chlorine-terminated m-HfO2(-111) with a Cl surface density of 9.2 nm⁻², reaction Hf* + Cl* + C2H6(g) → Hf(C2H5)* + HCl(g) at a top Hf atom (originally bonded to 4 O and 3 Cl), lateral cell area of 1.31 nm² by RPBE//r2SCAN+rVV10 (remark: not checked against measurements; includes the strain of a crowded layer; may include a rearrangement of the surface) => reaction energy of the ligand's uptake 0.29 eV
α-AlF3(01-12) with one added AlF3 unit, reaction Al(hfac)2* + F* + Hhfac(g) → Al(hfac)3* + HF(g) at the added Al atom (originally bonded to 5 F), 1.92 nm² cell by RPBE//r2SCAN+rVV10 (remark: not checked against measurements; a state may be metastable; crowded by its periodic images) => reaction energy of the ligand's uptake 1.08 eV
β-ZrF4(100) with one added ZrF4 unit, reaction Zr(NH3)* + NH3(g) → Zr(NH3)2* at the added Zr atom (originally bonded to 6 F), 1.54 nm² cell by HSE06-D3(BJ)//r2SCAN+rVV10 (remark: not checked against measurements) => reaction energy of the ligand's uptake -1.42 eV
a-HfOF2, reaction Hf* + F* + Al(CH3)3(g) → Hf(CH3)* + AlF(CH3)2(g) at a top Hf atom (originally bonded to 6 F), lateral cell area of 1.39 nm² by ωB97M-V//r2SCAN+rVV10 (remark: not checked against measurements; one site of one small amorphous model) => reaction energy of the ligand's uptake 0.20 eV
fluorinated β-Ga2O3(010), with 11.6 F per nm², reaction Ga(CH3CN)* + CH3CN(g) → Ga(CH3CN)2* at a top Ga atom (originally bonded to 3 F and 2 O), 1.37 nm² cell by rev-vdW-DF2//r2SCAN+rVV10 (remark: not checked against measurements; a state may be metastable; the surface is metastable, as it has a lower form) => reaction energy of the ligand's uptake -0.18 eV
fluorinated monoclinic ZrO2(-111), with 18.0 F per nm², reaction Zr* + F* + HBr(g) → ZrBr* + HF(g) at a top Zr atom (originally bonded to already come out onto the surface, 6.4 Å from its site, and has 6 F), in a rebuilt form of the surface, 1.33 nm² cell by r2SCAN+rVV10 (remark: not checked against measurements; a state may be metastable; the surface has many rebuilt forms, and lower ones may exist; the surface is metastable, as it has a lower form) => reaction energy of the ligand's uptake 0.21 eV
ScF3(100) (5-fold-coordinated site), reaction Sc* + F* + SiI4(g) → ScI* + SiFI3(g) at a top Sc atom (originally bonded to 5 F), lateral cell area of 1.62 nm² by r2SCAN+rVV10 (remark: not checked against measurements) => reaction energy of the ligand's uptake -0.57 eV
fluorinated α-Al2O3(0001), θ(F) = 15.3 nm⁻², reaction AlH2* + F* + SiH4(g) → AlH3* + SiH3F(g) at a top Al atom (originally bonded to 3 O and 3 F), lateral cell area of 1.37 nm² by r2SCAN+rVV10 (remark: not checked against measurements) => reaction energy of the ligand's uptake 1.05 eV